| Crystal | Case | Method | Remark | Result |
|---|---|---|---|---|
| an O vacancy near the interface of Al2O3 on Al0.25Ga0.75N(0001) | 4.7 Å into the amorphous Al2O3 from interface 2, the N face, (000-1), of Al0.25Ga0.75N against Al2O3, total charge +1, reaction: H in the O vacancy → the vacancy + H on a nearby anion | HISS + transition-state theory with a kT/h prefactor | one path at one site in one model; not checked against measurements | base-10 logarithm of the zero-point-corrected forward rate in s⁻¹ at 125 °C -29.8; base-10 logarithm of the zero-point-corrected forward rate in s⁻¹ at 400 °C -12.1; log10(k_rev/s⁻¹) with zero-point energy correction at 125 °C 10.4; log10(k_rev/s⁻¹) with zero-point energy correction at 400 °C 11.7 |
| Ga dangling bond with two As and one O back-bond near the Al₂O₃/cation-terminated In₀.₅Ga₀.₅As(001) interface | 0.5 Å into the In0.5Ga0.5As from interface 1, the upper cation-terminated (001) face of In0.5Ga0.5As against Al2O3, total charge 0, reaction: Ga-H + H2O → Ga-OH + H2 | r²SCAN + transition-state theory with a kT/h prefactor | one path at one site in one model; not checked against measurements | base-10 logarithm of the zero-point-corrected forward rate in s⁻¹ at 125 °C -0.5; base-10 logarithm of the zero-point-corrected forward rate in s⁻¹ at 400 °C 5.2 |
| N3≡Ga• dangling bond near the SiO₂/GaN polar-face interfaces | 0.7 Å into the GaN from interface 1, the Ga face, (0001), of GaN against SiO2, total charge 0, reaction: among the atoms of Ga-H + H′2, a step that breaks Ga-O, Ga-H and H-H and forms Ga-H and H-H | r²SCAN+rVV10 + transition-state theory with a kT/h prefactor | one path at one site in one model; a more direct path may be much lower; not checked against measurements | base-10 logarithm of the zero-point-corrected forward rate in s⁻¹ at 125 °C 2.0; base-10 logarithm of the zero-point-corrected forward rate in s⁻¹ at 400 °C 6.7 |
| a Ge dangling bond (backed by two Si and one Ge) near the interface of SiO2 on relaxed Si0.5Ge0.5(001) | 0.5 Å into the Si0.5Ge0.5 from interface 2, total charge +1, reaction: Ge-H + H in a bond of the channel → bare Ge + H2 | HSE06 + transition-state theory with a kT/h prefactor | one path at one site in one model; the reactants have a lower arrangement; this method missed its lab check | base-10 logarithm of the zero-point-corrected forward rate in s⁻¹ at 125 °C 2.0; base-10 logarithm of the zero-point-corrected forward rate in s⁻¹ at 400 °C 6.7 |